Calculated properties

tetragonal Sc5Ag4Cd [P4/mmm, No. 123] / DFT-LDA (remark: doubtful: the average over energy may be far from the value at the Fermi level itself, and can even change the other way) / DOS within ~0.2 eV of EF: 0.931 states/eV per atom
orthorhombic Ca2BiGaS5 [Cmc21, No. 36], at 6 gigapascals / PBE0-1/3 / theoretical minimum direct band gap: 3.944 eV
monoclinic ZrPd2NiSi4 [Pm, No. 6], (100)-plane biaxial strain: +0.75% / r2SCAN meta-GGA / a-axis lattice constant: 5.597 Å / b-axis lattice constant: 3.734 Å / lattice constant c: 5.847 Å / density: 6.593 g cm⁻³ / mean nearest-neighbor separation: 2.403 Å / shortest Zr–X distance (X in the first shell): 2.670 Å
Sr4SeTe3 [Cmmm] / r2SCAN meta-GGA (remark: doubtful) / electron effective mass: 0.36 m₀
triclinic MgZn3Cd6S2Te8 [P1, No. 1] / r2SCAN meta-GGA / theoretical E_gap: 1.17 eV
orthorhombic La2MgN3 [Immm, No. 71] / DFT (PBEsol) / DOS within ~0.2 eV of EF: 0.868 states/eV per atom
tetragonal AgCuSn [I4/mmm, No. 139] / DFT (PBEsol) / ΔEf: 0.01 eV per atom
orthorhombic TaNb [Pmm2, No. 25] / DFT-LDA / DOS within ~0.2 eV of EF: 1.425 states/eV per atom